Simulation summary

Within optB88-vdW//rev-vdW-DF2, *H2O2 → *OOH + *H on Rh(111) predosed with chlorine to 6.0 atoms nm⁻² (1.01 nm² of surface per periodic cell) (remark: not checked against measurements; an adsorbed state may be short-lived) is found to have a reaction energy with each species adsorbed separately of 0.39 eV.
Within r2SCAN, in-plane N diffusion along the coincidence interface between Rh(111) and Si-terminated 3C-SiC(111) (commensurate 4:3 interface supercell, rotated 30°, SiC strained 0.7%/0.7%) (remark: this method missed its lab check; an idealized interface) is found to have a ΔE_sub of N relative to the most stable N state there of 1.15 eV and an interstitial N energy relative to the most stable N site there of 0.00 eV.